Within r2SCAN+rVV10 on r2SCAN geometries, (111) cleavage through a layer of substitutional In on Cu sites in cubic Cu (copper) (Fm3̄m) (indium sheet concentration 6.03/nm², equivalent to 1 in every 3 primitive planar cells, neutral supercell, split at an interlayer distance of 2.06 Å) (remark: not checked against measurements) is found to have an ideal work of separation to form two relaxed surfaces of 2.48 J m-2.